Calculated properties

Si0.5Ge0.5(100)-(2×1), with one Cl on each dimer atom, etch step Cl(g) → Cl (on its neighbour Si), with none of the surface's bonds parted (the first reaction of Cl• near the Si-Si back bond of (*Ge)(*GeCl)(*Si)SiCl), 1.22 nm² cell by rev-vdW-DF2//r²SCAN+rVV10 (remark: r2SCAN+rVV10 missed its lab check on barriers; another bond may react more easily; its electronic state is in doubt; one random arrangement of the alloy; semilocal DFT tends to lower or remove radicals' barriers; the etchant has already bound at the start; the saddle covers only part of the step; the saddle may be that of another motion) → barrier height for the reverse reaction 0.02 eV
(2×2)-O/Ru(0001), 0.25 ML in hcp hollow sites, band of the symmetric In-C stretch of CH3 bonded to In (one mode per cell) at the reacting site after the step InMe3 → InMe2* + Me*, 1.0 nm² cell by PBEsol (remark: another conformer than in r2SCAN+rVV10; the product may have lower forms) → average length of the bonds undergoing the stretching vibration 2.119 Å
OsAl in Pm-3m, Sc migration by the vacancy mechanism, starting from Sc on Os's site and a vacancy of Os, whose lowest pair has Sc moved to Al's site by r2SCAN → Bader charge of Sc in the lowest-energy configuration 1.50 e, magnetic moment of Sc in the lowest-energy state 0 μ_B, relaxation volume in the lowest-energy state 7.3 Å^3, nearest scandium-osmium separation in the lowest-energy state 2.63 Å, nearest scandium-aluminum separation in the lowest-energy state 2.82 Å
OH-terminated α-cristobalite SiO2(101), 4.9 single SiOH/nm², reaction O-Ni(acac)* + H2O → O-Ni(OH)* + Hacac (co-reactant's ligand exchange; following O-H* + Ni(acac)2 → O-Ni(acac)* + Hacac; the grafted Ni is bonded to one O and one OH of the surface), 1.63 nm² cell by r²SCAN+rVV10 (remark: not checked against measurements) → energy of adsorption before reaction, with negative values for bound states -0.91 eV, E_rxn (separated products vs. separated reactants) 1.57 eV, reaction energy ΔE, separated reactants → separated products, at the most favorable site found 1.09 eV, reaction energy ΔE, separated reactants → adsorbed products (before desorption) 0.52 eV, product desorption energy 1.05 eV
dissociative electron attachment to gas-phase Fe(CO)4(PF3) producing Fe(CO)3(PF3)⁻ and CO by B2GP-PLYP-D3(BJ)//ωB97X-D3(BJ) (remark: not checked against measurements; the double hybrid and the other functionals disagree; spin-contaminated) → 0 K thermochemical threshold energy 0.90 eV
zinc-blende ZnS in F-43m, Sn on Zn's site, in its lowest form at each charge by r2SCAN (remark: not checked against measurements) → relaxation volume (charge state +1, electron reservoir at the VBM) 19.6 Å^3, defect relaxation volume in charge state +1 at E_F = E_CBM 28.9 Å^3, gradient of formation energy against tensile biaxial strain, (001) plane, charge +1, p-type limit (E_F at VBM) -77 meV/%, formation energy strain slope, uniaxial tension ∥ [110], q = +1, E_F − E_VBM = 0 -40 meV/%
non-crystalline Ga-Zn oxide of metal composition Ga:Zn = 1:1, O atom (bonded to 1 Ga and 3 Zn; to 1 Ga and 2 Zn without the defect; 3.15 Å from the defect) at interstitial H (charge -1; as H on metal; nearest metals Zn at 1.6 Å, Zn at 1.7 Å, Ga at 2.8 Å, Ga at 3.3 Å and Zn at 3.4 Å) by LAK on r²SCAN geometries (remark: such values missed their lab check; a learned potential made the glass; usually not the lowest form at this charge; includes a lasting rearrangement of the glass; the sign means little, as η is near 1) → ¹⁷O quadrupole coupling C_Q (eQV_zz/h) -2.62 MHz
atomic B on the Si/Ti-terminated C54-TiSi2(131) surface, axes a < b < c, 1.4 B atoms/nm², most stable site by rev-vdW-DF2 → height h of B above the top atoms of the bare surface -0.61 Å, r(B–nearest Si) 2.03 Å, QTAIM charge of B -1.55 e
RuSi in No. 221, Ar hopping between interstitial positions, at rest Ar takes a site of Si and pushes that atom out by RPBE on rescaled r²SCAN geometries (remark: not checked against measurements; the small cell strains the interstitial, raising its energy; the small cell strains the saddle, raising its energy) → migration barrier for 3D diffusion without ZPE correction 1.50 eV, ZPE-corrected 3D migration barrier (ZPE from r2SCAN) 1.48 eV
C occupying one Si site near the interface between (11-20)-oriented 4H-SiC and its SiO2 overlayer, 2.1 Å into the amorphous SiO2 from interface 2, at a site bonded to 4 O by HISS (remark: one site in one model; includes a wider rearrangement of the stack; its rebonding leaves an atom further out short of a bond; involves a charge that breaks a bond of the interface's own; not converged with the cell's size; its depth differs with its charge; the same calculation in HSE06 missed its lab check) → effective correlation energy U (negative for negative-U behavior), charge state -1 0.62 eV
aniline adsorbed on bare WC(0001), ending in W, coverage 1.14 per nm², intact by r²SCAN+rVV10 (remark: this method missed its lab check) → binding energy to the surface (negative if bound) -3.31 eV
reaction Cu(hfac)(cod)* → Cu(cyclo[CH2CH2CHCHCH2CHCHCH])(hfac)* + H* on Al-terminated θ-CuAl2(001) precovered with 13.7 H per nm², 1.83 nm² cell, cod: 1,5-cyclooctadiene, hfac: hexafluoroacetylacetonate by harmonic transition-state theory on rev-vdW-DF2 (remark: this method missed its lab check on clean surfaces' barriers; the surface itself rearranges; the layer rearranges into a higher form than its reference, and a lower one may exist; may include a further rebuilding of the surface; any barrier to entering the layer is left out; may be too fast, as any rise to the separated fragments isn't counted) → log₁₀ of the reaction probability per gas-surface collision at 300 °C, without blocking by the layer 0.0
initially bare 4H-SiC(11-20) slab + 7.5 F nm⁻², 1.07 nm² cell by HSE06//r²SCAN+rVV10 (remark: r2SCAN+rVV10 missed its lab check on level shifts) → VBM of the upper half of the slab vs. vacuum -7.61 eV, lowest empty level of the top half of the slab, measured from vacuum -5.66 eV
w-AlN, Mg substitutional on Al neighboring a Ge substitutional on Al, charge -1, spin 1/2, about C1 symmetry, nucleus: N with 3 Al at 1.87 to 1.89 Å and 1 Ge at 1.99 Å, 1.99 Å from the atom with the most spin by r²SCAN on HSE06 geometries (remark: this charge is never the stable one; in a test radical the isotropic part was over 25% off the all-electron value) → isotropic part of the nitrogen-14 hyperfine tensor 80.2 MHz, nitrogen-14 anisotropic hyperfine parameter (A∥ − a)/2 6.49 MHz
O vacancy near the o-Hf0.5Zr0.5O2(100)/a-Al2O3 interface, 0.1 Å into the orthorhombic Hf0.5Zr0.5O2 from interface 2, at a site bonded to 1 Al + 1 Hf + 1 Zr by HISS (remark: one site in one model; shallow levels aren't counted) → equilibrium defect charge state for E_F at the orthorhombic Hf0.5Zr0.5O2 VBM 2 e, most stable charge state for E_F at the conduction band minimum of orthorhombic Hf0.5Zr0.5O2 0.00 e
diamond-cubic Ge in Fd-3m, Al on Ge's site next to Bi on Ge's site, at the measured lattice, charge 0, C3v symmetry, local vibrational mode: the highest of 2, 2-fold degenerate by HSE06 → harmonic mode frequency ω (64-site supercell, Brillouin zone sampled at one point) 406 cm^-1
adsorbate-free anatase TiO2(101), etch step CF3I(g) → CF3 (on 1 O and 1 Ti) + I (on 1 Ti) (CF3I breaking its C-I bond), 1.16 nm² cell by HSE06-D3(BJ)//r²SCAN+rVV10 (remark: not checked against measurements) → energy change on adsorption of the intact reactant (negative if bound) -0.63 eV, ΔE (separated reactants → product) -1.42 eV
aqueous conversion of [Ce(C3H3O4)(H2O)7]³⁺ (capped square antiprismatic, singlet, ligand bound by 2 carboxyl O, protonated at carboxyl O) to [Ce(C3H3O4)(H2O)8]³⁺ (capped square antiprismatic, singlet, ligand bound by 1 carboxyl O, protonated at carboxyl O), balanced by liquid water; ligand, in any protonation state: malonate by ωB97M-V/SMD//B3LYP-D4 with 12 explicit outer waters and a learned potential's vibrations (remark: not checked against measurements; unsure by about 10 kJ/mol) → standard free energy change ΔG° at 25 °C 39.0 kJ mol⁻¹
reaction MoOCl4* → MoOCl3* + Cl* on Si-terminated Mo3Si(110) precovered with 7.4 Cl per nm², 1.35 nm² cell by RPBE//rev-vdW-DF2 (remark: the layer rearranges into a higher form than its reference, and a lower one may exist; any barrier to entering the layer is left out; only an estimate, as no saddle converged) → E_TS − E(gas-phase reactant) 3.23 eV
pristine (100) face of MgO, ordered monolayer of the amine C18H39N (R-NH2 → RNH2*, R = octadecyl), 3.79 molecules per nm², 1 per cell by BEEF-vdW on rev-vdW-DF2 geometries (remark: not checked against measurements) → average reaction energy per adsorbate (uncoated surface and gas as reference, negative = favourable) -1.51 eV
non-crystalline In-Ga oxide of metal composition In:Ga = 3:1, In atom (bonded to 6 O; 3.56 Å from the defect) at interstitial H (charge -1; as H on metal; nearest metals In at 1.8 Å, In at 2.3 Å, Ga at 2.4 Å, Ga at 2.6 Å and Ga at 2.9 Å) by r2SCAN (remark: not checked against measurements; a learned potential made the glass; it may ionize in a larger cell; usually not the lowest form at this charge; without the cell's charged background, about 0.2 eV higher per unit of positive charge; with the core hole its sign may differ) → In 1s binding energy shift in the initial-state approximation, relative to the In mean in the pristine film -0.37 eV, In 1s binding energy shift in the initial-state approximation, relative to the same atom without the defect -0.09 eV
the reaction HI* → H* + I* on Si-terminated tetragonal MoSi2(112) precovered with 14.5 O per nm², 1.24 nm² cell by r²SCAN+rVV10//rev-vdW-DF2 (remark: not checked against measurements; the surface itself rearranges; an adsorbed state may be short-lived; the layer rearranges into a lower form than its reference; the layer has a lower arrangement that the search missed; may include a further rebuilding of the surface) → ΔE_rxn (species adsorbed separately) -2.78 eV
Si4O5N2 on Si(001), Si atom (bonded to 1 H at 1.47 Å, 2 O at 1.64 to 1.68 Å and 1 N at 1.76 Å; bonded to the added H; 1.7 Å into the amorphous Si4O5N2 from the interface) at an O vacancy with added H (charge 0; spin moment 1 μB; 0.3 Å into the amorphous Si4O5N2 from the interface) in a stack by PBEsol ΔSCF on HSE06 geometries (remark: atoms' shifts narrowly missed their lab check; one small model of the interface; the frozen core made Si's shifts 12% too large in test molecules; includes this model's interface dipole) → initial-state contribution to the Si 2p core-level shift relative to the mean line position inside the defect-free Si 1.62 eV, Si 2p XPS shift, screening part (ref. average peak position inside defect-free silicon) 1.39 eV
aluminum- and hydrogen-doped tetragonal HfO2 (space group P42/nmc) with Al on 6.25% of the cation sites and H on 3.12% of the anion sites, stress-free, one quasi-random Hf30Al2O62H2 cell by r²SCAN+rVV10 → effective coordination number (ECN) of Al 4.0, mean bond distance of Al to its bonded neighbours 1.818 Å, effective coordination number (ECN) of Hf 6.5, mean bond distance of Hf to its bonded neighbours 2.121 Å, effective coordination number (ECN) of O 3.1, mean bond distance of O to its bonded neighbours 2.097 Å